Computed values

## FeNi5 (P4/mmm), (1 1 0) surface plane, 5.2 Å slab
PBEsol results
work function φ: 5.0 eV

## PtAg (P-3m1), (10-11) surface plane, 9.3 Å slab
LDA results
work function φ: 5.0 eV

## TaPd5Al4 (P4/mmm), (1 0 1) surface plane, 5.8 Å slab
HSE12s results
remark: doubtful: the k-mesh, or the interpolation on it, may be too coarse
work function φ: 4.2 eV

## Ba2LaRh (P4/nmm), (1 0 0) surface plane, 8.2 Å slab
HSE06 results
work function φ: 2.3 eV

## NbW (P4/nmm), (1 0 0) surface plane, 11.3 Å slab
r2SCAN results
work function φ: 4.6 eV

## CoNiB (Fdd2), (0 1 0) surface plane, 4.6 Å slab
r2SCAN results
remark: doubtful
work function φ: 5.2 eV

## BaCu2In (R-3m), (11-20) surface plane, 4.5 Å slab
r2SCAN+SOC results
work function φ: 3.0 eV

## Ti3MoGa2 (P4/mmm), (110) surface, 11.3 Å film
PBEsol results
work function φ: 4.5 eV

## Pt2AuGa2 (P4/mbm), (1 0 0) surface plane, 7.4 Å slab
MS-B86bl results
work function φ: 4.9 eV

## YNbSn (P4/nmm), (1 0 0) surface plane, 6.2 Å slab
rev-vdW-DF2 results
work function φ: 3.9 eV

## Ba2SrMg (P4mm), (1 1 0) surface plane, 12.0 Å slab
BEEF-vdW results
work function φ: 2.7 eV

## VCr8 (I4/mmm), (100) surface, 8.5 Å film
PBEsol results
remark: doubtful: a missing or small moment may come from starting with too little spin, or none
work function φ: 4.4 eV

## CoPtNi3 (I4mm), (1 1 0) surface plane, 3.6 Å slab
HISS results
remark: doubtful
work function φ: 4.8 eV

## TaMo (Pmmm), (001) surface, 11.4 Å film
r2SCAN results
work function φ: 4.8 eV

## Rh5Ge3 (Pbam), (100) surface, 5.4 Å film
HSE06 results
work function φ: 4.6 eV

## AgBi2F8 (C2/m), (110) surface, 3.5 Å film
PBEsol results
work function φ: 6.6 eV

## TaNbC2 (P4/nmm), (1 0 0) surface plane, 4.7 Å slab
PBEsol results
work function φ: 4.2 eV

## Pt2Cu, (001) film, approximately 11 Å thick, with Al on the outermost Pt sites
HSE06 results
work function φ: 4.6 eV

## Ba2LaAg6 (P6/mmm), (10-10) surface plane, 7.2 Å slab
r2SCAN results
work function φ: 2.8 eV

## Mg2Sc2Ag3 (R-3m), (10-11) surface plane, 8.1 Å slab
rMS-RPBEl results
work function φ: 3.3 eV

## V4Pt5Au (P4/mmm), (110) surface, 7.6 Å film
HSE06 results
work function φ: 4.9 eV

## pyrite-type PdN2, (0 0 1) surface plane, 4.8 Å slab
PBEsol results
work function φ: 4.1 eV

## Mg6RhAg (I4/mmm), (1 0 0) surface plane, 11.4 Å slab
TM results
work function φ: 4.0 eV

## Ca3Pt4Ga2 (C2/m), (0 1 0) surface plane, 8.5 Å slab
TM results
work function φ: 3.7 eV

## Y3FeAg (P2_1/m), (0 1 0) surface plane, 5.7 Å slab
SG4 results
work function φ: 2.8 eV

## epsilon-FeSi-type NiSi, (0 0 1) surface plane, 8.9 Å slab
LDA results
work function φ: 4.9 eV
observed: NiSi (Pnma): work function 4.82 eV

## Sc3Sb2S (P-3m1), (10-10) surface plane, 13.6 Å slab
HSEsol+SOC results
work function φ: 3.5 eV

## MgV4GaC2 (P-6m2), (11-20) surface, 4.4 Å film
r2SCAN results
work function φ: 3.9 eV

## Sr4Mg3, (110) film, around 9 Å in thickness
HSE06 results
remark: doubtful: this k-mesh is coarse for a metal
work function φ: 2.7 eV

## Zr4C2SbS (P-6m2), (11-20) surface plane, 5.1 Å slab
vdW-DF2 results
work function φ: 3.6 eV

## W2IrPt (P4/mmm), (1 1 0) surface plane, 5.8 Å slab
HSE12s results
work function φ: 4.7 eV

## AuIn8 (I4/mmm), (1 0 0) surface plane, 19.6 Å slab
BEEF-vdW results
work function φ: 4.0 eV